Computed values

Crystal, System, Method, Remark, Work function of the bare surface [eV]
clean copper (100) surface, "ordered monolayer of the phosphonic acid C12H11O3P (R-PO(OH)2 → RPO3H* + ½ H2, R = biphenyl-4-yl), molecular coverage 5.26 nm⁻², 2 per periodic cell", rev-vdW-DF2, not checked against measurements, 4.81